Compound, Space group, System, experiment, Theory, Result
Cs3NdO3, "C2/m, #12", -, -, r²SCAN+rVV10, mass density 5.12 g/cm³; energy above the convex hull of competing phases 78 meV atom⁻¹
CuZn2AlS4, I-4, -, -, HSE06, computed lowest direct bandgap 2.98 eV; mass density 3.76 g/cm³; energy above the convex hull of competing phases 4 meV atom⁻¹
Na2RuRhGa4, P4/mmm, face: (0 0 1), -, "PBEsol, with faces that a learned potential relaxed and DFT didn't", E_form of a 5 nm particle from MLFF-relaxed slabs not re-relaxed in DFT -0.118 eV/atom
Sr3Cd2As2Se2, "Pnnm, #58", -, -, r²SCAN+rVV10, bulk modulus B 47 GPa
Mn3Sc2Te3O18, "R32, #155", -, -, r²SCAN+rVV10, bulk modulus B 142 GPa
(103) Cr2Ti2N5 surface, "C2/m, #12", -, -, r²SCAN, surface formation energy 1.2 J/m^2
Ti6O7, "R-3, #148", -, -, r²SCAN, enthalpy of formation -2.8 eV/atom
PdSbSe, "P2_13, #198", -, "PdSbSe (phase not stated): band gap 0 eV (a metal, no gap)", r²SCAN, computed band gap 0.0 eV
chalcopyrite beryllium silicon nitride, -, -, "BeSiN2 (wurtzite, P63mc): density 3.24 g/cm³ (X-ray density)", r²SCAN, mass density 3.25 g/cm³; energy above the convex hull of competing phases -141 meV atom⁻¹; cohesive energy (E_coh) 5.91 eV/atom
Ti5Ta3Al2B8C2, "P6_3/mmc, #194", -, -, r²SCAN, enthalpy of formation -0.9 eV/atom
pyrite-type PtP2, Pa-3, -, -, r²SCAN, shear modulus 133 GPa; E-modulus 324 GPa
(001) Ti2ReAl surface, "Pmma, #51", -, -, r²SCAN, work function 4.5 eV